DFT results

formula  case  functional  remark  partial charge of the reacting W atom at the transition state from Bader analysis [e]  partial charge of the reacting C atom at the transition state from Bader analysis [e]  partial charge of the reacting H atom at the transition state from Bader analysis [e]
bare W(110) surface  reaction Hf(NMe2)4 → C8H23HfN4* + H* (by C-H scission; Hf(NMe2)4 = tetrakis(dimethylamido)hafnium) at a full inhibitor layer of ethanol (bound by EtOH → C2H5O* + ½ H2; 6.7 per nm²), less one molecule per cell,, simulation cell cross-section 1.48 nm²  r2SCAN+rVV10  the reference layer relaxed to a lower form  0.17  0.48  -0.35